Q: What does r²SCAN give for Sr4CoSbO8 (Cmmm)?
A: The bulk modulus B is 114 GPa.

Task: estimate the r²SCAN result for monoclinic BiEuSr2O6 (No. 14).
Answer: bulk modulus B 124 GPa

Task: estimate the r2SCAN+U result for perovskite neodymium orthochromite.
Answer: bulk modulus B 193 GPa

Q: What does r²SCAN give for trigonal AgLiI2 (No. 156)?
A: The bulk modulus B is 21 GPa.